Calculated properties

DFT-r2SCAN run on lithium ytterbium fluoride (LiYb2F7) (Cmm2, no. 35) finished: ΔEf = -3.88 eV per atom
DFT-r2SCAN run on rubidium sodium cadmium oxide (RbNaCd3O4) (Cm, no. 8) finished: ΔEf = -1.28 eV per atom
DFT-r2SCAN run on Sc-Mg-Zn compound ScMgZn6 (Amm2, no. 38) finished: ΔEf = -0.20 eV per atom
r2SCAN+rVV10 run on C20H24BrNO3 (P1, no. 1) finished: ΔEf = -0.17 eV per atom
DFT-r2SCAN run on Nb-Mo compound Nb9Mo (P21/m, no. 11) finished: ΔEf = -0.03 eV per atom
r2SCAN+rVV10 run on AgSbTe2 (R-3m) finished: ΔEf = -0.10 eV per atom; vs experiment: AgSbTe2 (Fm-3m): formation enthalpy -44.5 kJ/mol, or -0.115 eV/atom (298 K, EMF)
r2SCAN+U run on MgV3O4F4 (Pm, no. 6) finished: ΔEf = -2.92 eV per atom
DFT-r2SCAN run on silver aluminum silicide (Ag14AlSi) (Amm2, no. 38) finished: ΔEf = 0.05 eV per atom
DFT-r2SCAN run on hafnium zirconium nitride (HfZr3N) (Pm-3m, no. 221) finished: ΔEf = -0.78 eV per atom
r2SCAN+U+rVV10 run on MoAs2O7 (P21/c, no. 14) finished: ΔEf = -1.54 eV per atom
DFT-r2SCAN run on Rb2HgO2 (I4/mmm) finished: ΔEf = -1.16 eV per atom
DFT-r2SCAN run on PaTc2Ga (P4/mmm) finished: ΔEf = -0.36 eV per atom
DFT-r2SCAN run on chromium iron ruthenium germanide (CrFeRuGe) (F-43m, no. 216) finished: ΔEf = -0.03 eV per atom
r2SCAN+rVV10 run on BaSr4S5 (Immm) finished: ΔEf = -2.47 eV per atom
DFT-r2SCAN run on Mg-Mn-Rh compound Mg2MnRh3 (Cmmm, no. 65) finished: ΔEf = -0.47 eV per atom
DFT-r2SCAN run on vanadium molybdenum germanide (V5MoGe2) (P-4m2, no. 115) finished: ΔEf = -0.38 eV per atom
DFT-r2SCAN run on lanthanum manganese carbide (La3Mn2C6) (P63/m, no. 176) finished: ΔEf = -0.29 eV per atom
DFT-r2SCAN run on magnesium palladium arsenide (MgPd14As) (Amm2, no. 38) finished: ΔEf = -0.17 eV per atom
r2SCAN+rVV10 run on La4AsS3 (Pm-3m, no. 221) finished: ΔEf = -2.32 eV per atom
r2SCAN+rVV10 run on strontium tantalum arsenide (Sr3TaAs4) (Pnma, no. 62) finished: ΔEf = -1.07 eV per atom
DFT-r2SCAN run on LaHS (P63/mmc) finished: ΔEf = -1.85 eV per atom
r2SCAN+U run on zinc cobalt iridium oxide (ZnCoIrO6) (P-31c, no. 163) finished: ΔEf = -0.98 eV per atom
r2SCAN+rVV10 run on C9H12O5 (P21, no. 4) finished: ΔEf = -0.45 eV per atom
DFT-r2SCAN run on Sr-Ca-Pd compound SrCa3Pd (Pm, no. 6) finished: ΔEf = -0.29 eV per atom
r2SCAN+rVV10 run on C32H30O8S2 (P-1, no. 2) finished: ΔEf = -0.27 eV per atom
DFT-r2SCAN run on Sc-Pt-Ga compound Sc3PtGa5 (P-62m, no. 189) finished: ΔEf = -0.87 eV per atom
DFT-r2SCAN run on Ta-W-Ir compound Ta3W2Ir (P4/mmm, no. 123) finished: ΔEf = -0.28 eV per atom
r2SCAN+U run on NaCo(CO3)2 (R-3, no. 148) finished: ΔEf = -1.58 eV per atom
DFT-r2SCAN run on SrSbO2Te (Cmcm, no. 63) finished: ΔEf = -1.76 eV per atom
DFT-r2SCAN run on Pd-Ag-Au compound Pd2Ag5Au4 (P2/m, no. 10) finished: ΔEf = -0.05 eV per atom
DFT-r2SCAN run on CaPb(CO3)2 (R-3, no. 148) finished: ΔEf = -1.95 eV per atom
DFT-r2SCAN run on Hf-V-Al compound Hf3V2Al6 (Pmmn, no. 59) finished: ΔEf = -0.40 eV per atom